First-principles data

ordered Hf0.8Zr0.2S0.8Se1.2 [Cm, No. 8], two-dimensional (2D) nanosheet, 1 monolayer by r2SCAN+D3(BJ) => mean distance to the nearest neighbour 2.591 Å, height between the outermost atoms 3.268 Å, lattice constant a 3.725 Å, lattice constant b 32.13 Å
TaNbN2 [P-3m1], S substituting for N, 25% S by DFT-PBEsol => density of states within about 0.4 eV of the Fermi level 0.418 states/eV per atom
GaSe [P-6m2], Cd substituting for Se (site 2 of 2), 1 in 16 by r2SCAN+D3(BJ) (remark: doubtful) => substitution energy 3.22 eV
MgPtCuIn [F-43m], (110) surface, 11.2 Å film by r2SCAN+SOC => surface energy 1.02 J/m2
TiAl3-type Pd3Ta, Pb at the Ta position (Pb_Ta), substituted fraction x = 1/9 by hybrid DFT (HSE06) (remark: doubtful: it includes the strain energy of another functional's geometry) => substitution energy 0.97 eV
ferberite (FeWO4) [P2/c], (001) surface, 9.8 Å film by r2SCAN+rVV10 => ionization energy 5.64 eV
TaCoAl2 [P4/mmm], (110) surface, 12.0 Å film by PET-OMat-S (machine-learned potential) => surface energy 1.96 J/m2
Al5Ni2TaTi2 [P4/mbm, No. 127] by vdW-DF2 => theoretical band gap 0.00 eV
InSbTe2 [R3m, No. 160], (11-20) slab, thickness t = 10.7 Å by sX-LDA => theoretical band gap 0.15 eV
Cu2CaO3 [Pmmn, No. 59], (100) slab, thickness t = 8.1 Å by SevenNet-0 (machine-learned potential) => surface energy 0.54 J/m2
Sn4SO7 [R3, No. 146] by DFT (r2SCAN) => energy of formation -1.46 eV/atom
KBaSb [P31m], neutral Ba interstitial, 27-atom cell, from the pure elements by DFT-PBEsol (remark: doubtful) => defect formation energy 1.49 eV
AlRh8 [I4/mmm, No. 139], (110) slab, thickness t = 11.3 Å by DFT (r2SCAN) => surface energy 2.37 J/m2
AgY [Pm-3m, No. 221], neutral missing Y atom (v_Y), Ag-rich environment, 32 atoms per supercell by DFT-PBEsol => defect formation energy 1.52 eV
In2Pt, slab model of the (101) surface, thickness ≈ 11 Å, Cd substituted for the outermost In by HSE12 => theoretical band gap 0.00 eV
Pt3Se4Te2 [Cm, No. 8], two-dimensional (2D) nanosheet, 1 monolayer by HSE06+D3(BJ) (remark: doubtful) => ionization energy 5.29 eV
Ge5Si2C [Cmm2] by HSE12s (remark: doubtful) => density of states within about 0.4 eV of the Fermi level 0.037 states/eV per atom
NbTi5HfN7 [Imm2, No. 44], Mo at the Ti position (Mo_Ti) (site 5 of 5), 10% Mo-doped by DFT (r2SCAN) (remark: doubtful: the cells may differ in a second way, such as a distortion that only some of them made, so their differences needn't come from the stated change) => density of states within about 0.4 eV of the Fermi level 0.398 states/eV per atom
Al2InNAs2, slab model of the (11-20) surface, roughly 8 angstroms thick, using the ordered phase's crystallographic axes, outermost arsenic atoms replaced by antimony by PBEsol+D3(BJ)-ATM+SOC => ionization energy 5.11 eV
ordered In0.5Ga0.5Se [Pmma, No. 51] by HSE06+D3 => volume 27.8 Å³/atom
NiPd2VGe2 [P-4m2, No. 115], neutral missing vanadium atom (Va_V), supercell of 24 atoms by DFT (r2SCAN) => density of states within about 0.4 eV of the Fermi level 0.567 states/eV per atom, spin polarisation near the Fermi level -10.14 %, net spin moment of the cell 9.956 μB, largest spin moment on one atom 2.157 μB
Zn3AuNi [P21/m, No. 11], (010) slab, thickness t = 7.3 Å by DFT-PBEsol => surface energy 1.48 J/m2
AlNiCoTa [F-43m, No. 216], (110) slab, thickness t = 8.3 Å by hybrid DFT (HSE06) (remark: doubtful: it includes the strain energy of another functional's geometry) => surface energy 2.10 J/m2
CuAg5Mg2 [Pbam, No. 55], neutral native Mg interstitial (Mg_i), supercell of 32 atoms by DFT (r2SCAN) (remark: doubtful: a label or description may not fit the structure that was computed) => largest shift of a host atom 2.108 Å